Calculated properties

Within rev-vdW-DF2//r2SCAN+rVV10, the etch step (*Si)GeH2F + HF(g) → *SiH + GeH2F2(g) (HF breaking the last Ge-Si back bond) on Si(111) covered by 1 ML H (one per top Si atom) (in-plane supercell area: 1.15 nm2) (remark: not checked against measurements) is found to have an initial-state adsorption energy E_ads (negative values indicate binding) of -0.38 eV, an overall reaction energy, separated reactants to separated products of -0.14 eV, a reaction energy from the separated reactants to the adsorbed products, before desorption of -0.25 eV and a desorption energy of the product molecule of 0.11 eV.